Simulation summary

Si (silicon), carbon-vacancy pair (CSi–VSi), charge +1, spin 1/2, about C3v symmetry, nucleus: Si with 4 Si at 2.35 to 2.36 Å, 4.06 Å from the atom with the most spin, mean of 3 alike
functional: DD-PBE0 on HSE06 geometries
remark: sensitive to the k-mesh; the isotropic part lacks core polarization
²⁹Si Fermi contact term: 3.60 MHz
²⁹Si anisotropic HFCC A_aniso (A∥ = A_iso + 2A_aniso): -0.66 MHz